{"compound": "Ta2TiCN2", "space_group": "P-6m2", "method": "DFT-PBEsol", "remark": "doubtful", "resistivity from phonons at 300 K (in the basal plane) [μΩ cm]": 27.11}
{"compound": "rock-salt MgO", "system": "-1.5% biaxial strain in the (001) plane", "method": "vdW-DF-cx", "energy relative to the unstrained cell [meV/atom]": 4.559, "mean in-plane stress, positive in tension [GPa]": -5.488}
{"compound": "tetragonal TiRhCoAl", "space_group": "P4mm, No. 99", "method": "DFT-PBEsol", "elastic constant C13 [GPa]": 152.9, "elastic constant C33 [GPa]": 316.5, "elastic constant C44 [GPa]": 89.34, "Drude plasma energy (mean over directions) [eV]": 3.275, "Drude plasma energy (in the basal plane) [eV]": 3.690, "Drude plasma energy (along c) [eV]": 2.224}
{"compound": "alpha-LiAlO2", "space_group": "R-3m", "system": "-0.8% biaxial strain in the (11-20) plane", "method": "DFT-PBE", "remark": "doubtful", "hole mass (harmonic mean over directions) [m_e]": 1.646}
{"compound": "cubic ordered Ta0.25Nb0.75", "space_group": "Fm-3m, No. 225", "method": "PET-OMAD-S (machine-learned potential)", "formation energy [eV/atom]": 0.00}
{"compound": "delafossite CuGaO2", "space_group": "R-3m", "system": "+1% biaxial strain in the (0001) plane", "method": "DFT-PBEsol", "lowest optical phonon at the zone centre (negative if imaginary) [cm⁻¹]": 131.5, "mean lattice thermal conductivity at 300 K [W/(m K)]": 24.69, "lattice thermal conductivity across the c axis at 300 K [W/(m K)]": 18.36, "mean lattice thermal conductivity at 300 K with a single isotope of each element [W/(m K)]": 25.13}
{"compound": "CsCl-type RuSi", "space_group": "Pm-3m, No. 221", "system": "+1.5% uniaxial strain along [110]", "method": "DFT-PBEsol", "remark": "doubtful", "density of states within about 0.2 eV of the Fermi level [states/eV per atom]": 0.121}
{"compound": "tetragonal GeS2", "space_group": "I-42d", "method": "DFT-PBE", "remark": "doubtful", "hole mass (harmonic mean over directions) [m_e]": 1.344}